DFT results

At the r2SCAN meta-GGA level, tin-119 Mössbauer spectra of Sn₂NiSr (space group Cmcm) shows a site-averaged isomer shift δIS (CaSnO₃ or SnO₂ reference) of 1.91 mm/s.

At the r2SCAN meta-GGA level, NiZn₄Se₅ (space group P1) shows a 45 component of the elastic stiffness tensor in Voigt notation of -1.2 GPa, a 46 component of the elastic stiffness tensor in Voigt notation of 0.5 GPa and a 56 component of the elastic stiffness tensor in Voigt notation of 9.9 GPa.